According to r²SCAN+rVV10, LiNb2Se4 (#164) has a calculated band gap of 0.0 eV.
At the HSE06 level, K3Co2F7 (#5) shows a calculated band gap of 5.1 eV.
According to r2SCAN, Zr2InSb2 (#127) has a calculated band gap of 0.0 eV.
At the HSE06 level, C28H34CdN6O10 (P-1) shows a calculated band gap of 4.5 eV.
At the r²SCAN+U level, TlCeMo2O8 (#164) shows a calculated band gap of 1.4 eV.
At the r2SCAN level, Y2CuZn2 (#12) shows a calculated band gap of 0.0 eV.
At the HSE06 level, C16H12CuN8 (#15) shows a calculated band gap of 3.9 eV.
According to HSE06, EuPd2As2 (#139) has a calculated band gap of 0.0 eV.